Calculated properties

Crystal; Space group; Method; Result
ScW2; Fd-3m; DFT (r2SCAN); "EFG V_zz (Sc) 0.00 ×10²¹ V/m²; EFG V_zz (W) -20.2 ×10²¹ V/m²; EFG asymmetry parameter η at the W site 0.00"
Ra2MnGe2O7; P-421m; r2SCAN+U; "EFG V_zz (Ge) 8.73 ×10²¹ V/m²; EFG asymmetry parameter η at the Ge site 0.72; unsigned quadrupole coupling constant (QCC) of Ge 41.4 MHz; max. NQR freq. (Ge) 6.60 MHz"
NiAuGa2Te4; I-4; r2SCAN+rVV10; "EFG V_zz (Ni) -13.2 ×10²¹ V/m²; EFG asymmetry parameter η at the Ni site 0.05; unsigned quadrupole coupling constant (QCC) of Ni 51.8 MHz; max. NQR freq. (Ni) 25.9 MHz; EFG V_zz (Te) -20.9 ×10²¹ V/m²; EFG asymmetry parameter η at the Te site 0.80"
C9H10ClNO2; P-1, No. 2; r2SCAN+rVV10; "EFG V_zz (N) 2.23 ×10²¹ V/m²; EFG asymmetry parameter η at the N site 0.52; unsigned quadrupole coupling constant (QCC) of N 1.10 MHz; max. NQR freq. (N) 0.973 MHz; EFG V_zz (Cl) -1.77 ×10²¹ V/m²; EFG asymmetry parameter η at the Cl site 0.48"
Ti2Ni2RhIrAl2; P-4m2, No. 115; DFT (r2SCAN); "EFG V_zz (Al) 0.133 ×10²¹ V/m²; EFG asymmetry parameter η at the Al site 0.52; unsigned quadrupole coupling constant (QCC) of Al 0.471 MHz; max. NQR freq. (Al) 0.135 MHz"
MnIn2F6; P-1; r2SCAN+U; "EFG V_zz (Mn) -6.35 ×10²¹ V/m²; EFG asymmetry parameter η at the Mn site 0.56; unsigned quadrupole coupling constant (QCC) of Mn 50.6 MHz; max. NQR freq. (Mn) 14.4 MHz; EFG V_zz (In) -20.2 ×10²¹ V/m²; EFG asymmetry parameter η at the In site 0.58"
K3CuF7; P4/mbm; DFT (r2SCAN); "EFG V_zz (Cu) 11.1 ×10²¹ V/m²; EFG asymmetry parameter η at the Cu site 0.06; unsigned quadrupole coupling constant (QCC) of Cu 58.9 MHz; max. NQR freq. (Cu) 29.5 MHz"
IrVO5; C2/c; DFT (r2SCAN); "EFG V_zz (V) -2.99 ×10²¹ V/m²; EFG asymmetry parameter η at the V site 0.73; unsigned quadrupole coupling constant (QCC) of V 3.76 MHz; max. NQR freq. (V) 0.760 MHz"
La2ZnScS5; Cmc21, No. 36; DFT (r2SCAN); "EFG V_zz (Zn) 7.28 ×10²¹ V/m²; EFG asymmetry parameter η at the Zn site 0.06; unsigned quadrupole coupling constant (QCC) of Zn 21.5 MHz; max. NQR freq. (Zn) 6.44 MHz; EFG V_zz (Sc) 0.41 ×10²¹ V/m²; EFG asymmetry parameter η at the Sc site 0.65"
GaNbO4; C2/m, No. 12; DFT (r2SCAN); "EFG V_zz (Ga) 1.98 ×10²¹ V/m²; EFG asymmetry parameter η at the Ga site 0.03; unsigned quadrupole coupling constant (QCC) of Ga 8.17 MHz; max. NQR freq. (Ga) 4.09 MHz; EFG V_zz (Nb) -3.01 ×10²¹ V/m²; EFG asymmetry parameter η at the Nb site 0.42"
Cu2NiGeO4; Fmm2; r2SCAN+U; "EFG V_zz (Cu) 3.13 ×10²¹ V/m²; EFG asymmetry parameter η at the Cu site 0.51; unsigned quadrupole coupling constant (QCC) of Cu 16.6 MHz; max. NQR freq. (Cu) 8.68 MHz; EFG V_zz (Ni) -8.95 ×10²¹ V/m²; EFG asymmetry parameter η at the Ni site 0.28"
CoAsTe; Pmn21, No. 31; DFT (r2SCAN); "EFG V_zz (Co) -1.19 ×10²¹ V/m²; EFG asymmetry parameter η at the Co site 0.96; unsigned quadrupole coupling constant (QCC) of Co 12.1 MHz; max. NQR freq. (Co) 2.33 MHz; EFG V_zz (As) 20.2 ×10²¹ V/m²; EFG asymmetry parameter η at the As site 0.06"
CrSeBr; P3m1, No. 156; r2SCAN+rVV10; "EFG V_zz (Br) 2.53 ×10²¹ V/m²; EFG asymmetry parameter η at the Br site 0.00; unsigned quadrupole coupling constant (QCC) of Br 18.9 MHz; max. NQR freq. (Br) 9.44 MHz"
Rb2H2Se; C2/c, No. 15; r2SCAN+rVV10; "EFG V_zz (Rb) 1.30 ×10²¹ V/m²; EFG asymmetry parameter η at the Rb site 0.16; unsigned quadrupole coupling constant (QCC) of Rb 4.20 MHz; max. NQR freq. (Rb) 2.11 MHz; EFG V_zz (H) 3.04 ×10²¹ V/m²; EFG asymmetry parameter η at the H site 0.00"
Cu2InIrO6; C2/c; r2SCAN+U; "EFG V_zz (Cu) -9.67 ×10²¹ V/m²; EFG asymmetry parameter η at the Cu site 0.86; unsigned quadrupole coupling constant (QCC) of Cu 51.4 MHz; max. NQR freq. (Cu) 28.7 MHz; EFG V_zz (In) 9.88 ×10²¹ V/m²; EFG asymmetry parameter η at the In site 0.21"
RbMnF4; P21/c, No. 14; r2SCAN+U; "EFG V_zz (Rb) 3.88 ×10²¹ V/m²; EFG asymmetry parameter η at the Rb site 0.70; unsigned quadrupole coupling constant (QCC) of Rb 12.5 MHz; max. NQR freq. (Rb) 6.75 MHz"